Simulation summary

1. GeSe2 [P4_12_12, no. 92], +4.5% shear strain between [100] and [001]: DFT (LDA) average electron effective mass 0.58 mₑ
2. K2HgTiSe4 [I-42m, no. 121]: DFT (LDA) (remark: doubtful) average electron effective mass 2.26 mₑ
3. α-PbO2-type MgH2, +1.6% uniaxial strain along [010]: TM average electron effective mass 0.55 mₑ
4. Te [R-3, no. 148], at 1.5 GPa: DFT (LDA) (remark: doubtful: the gap is so narrow that the bands may be inverted) average electron effective mass 0.11 mₑ [experiment: Te (P3121) at ambient pressure: electron mass = 0.08 m_e]
5. ordered Cd0.75Zn0.25S0.5Te0.5 [Pmm2, no. 25]: DFT-r2SCAN average electron effective mass 0.11 mₑ
6. C32H30O8S2 [P-1], at 0.5 GPa: r²SCAN+D3(BJ) (remark: doubtful: the k-points may have missed a band edge, or a crossing of bands) average electron effective mass 3.96 mₑ
7. HgZn5S5Se [P3m1, no. 156]: DFT-HSE06 average electron effective mass 0.20 mₑ
8. C24H16F4I2N2 [P-1, no. 2], +2.4% uniaxial strain along [010], other dimensions held: r²SCAN+D3(BJ) (remark: doubtful) average electron effective mass 6.53 mₑ
9. Sc3Ga2Al2N7 [R3m, no. 160], +2.4% uniaxial strain along [11-20], other dimensions held: DFT-HSE06 (remark: doubtful) average electron effective mass 0.43 mₑ
10. AgAlSTe [I2_12_12_1, no. 24]: DFT-r2SCAN average electron effective mass 0.22 mₑ
11. double perovskite Sr2AlNbO6, -3% biaxial strain in the (001) plane: LMBJ average electron effective mass 1.15 mₑ
12. Sc2S3 [Fddd, no. 70], at 1.5 GPa: DFT-HSE06 (remark: doubtful) average electron effective mass 0.43 mₑ
13. ordered BaAgBiSe1.5S1.5 [Pm, no. 6]: DFT-r2SCAN average electron effective mass 0.36 mₑ
14. Fr3KBr4 [Cmmm, no. 65], -3% uniaxial strain along [010]: DFT-HSE06 average electron effective mass 0.35 mₑ
15. Li3SbO4 [I4/mmm, no. 139], on the lattice of Li3UO4: DFT-PBEsol average electron effective mass 0.49 mₑ
16. Sc2VAsO8 [I-4, no. 82]: TASK average electron effective mass 3.61 mₑ